Calculated properties

Within HSE06, NaLi7O8 (space group Imm2) is found to have a mean bond length at the Na site for 4-fold coordination of 2.184 angstrom. Na3CuHg2Ge2S8 (space group C2, monoclinic) was studied in HSE06, where its mean bond length at the Na site for 4-fold coordination equals 2.669 angstrom and its mean bond length at the Cu site for 4-fold coordination equals 2.409 angstrom. Within PBEsol, NaLiC2N2 (space group Pmc21, orthorhombic) is found to have a mean bond length at the Na site for 4-fold coordination of 2.433 angstrom.